First-principles data

α-quartz GeO2 (space group P3121), Al on Ge's site next to Y on Ge's site, charge 0 by DFT-r2SCAN -> atoms-in-molecules (AIM) charge of one oxygen atom 4.0 Å from the defect's center -1.30 e, atoms-in-molecules (AIM) charge of one oxygen atom 4.5 Å from the defect's center -1.26 e
α-quartz SiO2(10-10) (vicinal silanol density 7.6 nm⁻²), surface O atom (bonded to Si, and to W of the adsorbate; 0.1 Å above the adsorbate-free surface's top heavy atom) beside the adsorbed product of the step O-H* + WF6 → O-WF5* + HF, surface coverage 0.76 nm⁻² by r2SCAN on r2SCAN+rVV10 geometries (remark: the product may have lower forms) -> ground-state Bader charge of O -1.27 e, net Bader charge of the core-ionized oxygen atom, core-hole charge included -0.78 e
hydroxylated anatase TiO2(001) slab with 4.7 terminally bound OH per nm² of surface, surface O atom (bonded to Ti, and to Si of the adsorbate; accepting an H bond from O; 0.1 Å above the adsorbate-free surface's top heavy atom) beside the adsorbed product of the step O-H* + Si2Cl6 → O-Si(SiCl3)Cl2* + HCl (SiCl3 = trichlorosilyl), surface coverage 0.78 nm⁻² by r2SCAN on r2SCAN+rVV10 geometries (remark: the real surface's full reconstruction is left out; the product may have lower forms) -> ground-state Bader charge of O -1.42 e, net Bader charge of the core-ionized oxygen atom, core-hole charge included -0.85 e
m-HfO2, defect pair of a substitutional W impurity at the Hf site and a substitutional Sn impurity at the Hf site (W_Hf–Sn_Hf), charge state +2 by DFT-r2SCAN -> atoms-in-molecules (AIM) charge of one oxygen atom 1.1 Å from the defect's center -1.21 e, atoms-in-molecules (AIM) charge of one oxygen atom 1.5 Å from the defect's center -1.21 e, atoms-in-molecules (AIM) charge of one oxygen atom 2.4 Å from the defect's center -1.15 e, atoms-in-molecules (AIM) charge of one oxygen atom 2.5 Å from the defect's center -1.32 e, O Bader charge averaged over 2 atoms located 2.8 Å from the center of the defect -1.33 e, net Bader charge of one oxygen atom located 3.0 Å from the center of the defect, for the lower-valued of 2 kinds of site there -1.29 e
hydroxylated (0001) slab of hexagonal La2O3 (OH coverage: 10.0 nm⁻²), surface O atom (bonded to H and 2 La, and to Zr of the adsorbate; donating an H bond to O; 0.1 Å above the adsorbate-free surface's top heavy atom) beside the adsorbed product of the step O-H* + Zr(NEtMe)4 → O-Zr(NEtMe)3* + HNEtMe, surface coverage 0.83 nm⁻² by r2SCAN on r2SCAN+rVV10 geometries (remark: one of several forms of this termination; the surface is metastable, as it has a lower form; the product may have lower forms) -> ground-state Bader charge of O -1.35 e
a-Al2O3 (7.2 F/nm²), O atom (bonded to H and O, and to Al of the surface) of intact adsorbed H2O2, surface coverage 0.90 nm⁻² by r2SCAN on r2SCAN+rVV10 geometries (remark: one small patch, and a learned potential made the glass; the surface is metastable, as it has a lower form; a bond of the surface opens) -> ground-state Bader charge of O -0.77 e
cubic O3Y2 (space group Ia-3), defect pair of a substitutional Zr impurity at the Y site and a substitutional F impurity at the O site (Zr_Y–F_O), net charge -2, at the Y lattice position having 6 O atoms 2.25 to 2.33 Å away by DFT-r2SCAN (remark: the ground state's spin is unsure) -> atoms-in-molecules (AIM) charge of one oxygen atom 4.0 Å from the defect's center -1.44 e, atoms-in-molecules (AIM) charge of one yttrium atom 4.2 Å from the defect's center 2.23 e, atoms-in-molecules (AIM) charge of one oxygen atom 4.8 Å from the defect's center -1.46 e, atoms-in-molecules (AIM) charge of one yttrium atom 5.0 Å from the defect's center 2.09 e, atoms-in-molecules (AIM) charge of one yttrium atom 5.4 Å from the defect's center 2.20 e